Within MACE-MPA-0+D3(BJ) (machine-learned potential), Bi4TeSO12 (space group C222) (remark: doubtful: the cell and its end members may not have kept one structure) is found to have an energy of mixing ΔE_mix (reference states: Bi2TeO6 and Bi2SO6, both in space group Ccce) of 21.70 meV atom⁻¹.